First-principles data

Formula	Case	Theory	Cu 4s share of the orbital emptied by vertical ionization [%]	N 2p share of the orbital emptied by vertical ionization [%]	Share of the orbital emptied by vertical ionization that lies outside the free atoms' occupied shells [%]	Root-mean-square radius of the orbital emptied by vertical ionization [Å]
gaseous Cu(NH3)	name: amminecopper	ωB97M-V//ωB97X-D3(BJ)	84	4	6	1.9